HSE predicts that tetragonal PbLa2Ti4O12 in I4/mmm has a high-frequency dielectric constant of 5.60, a lowest optical phonon frequency at Γ of -114 cm-1 and a highest Γ-point phonon frequency including LO–TO splitting of 827 cm-1.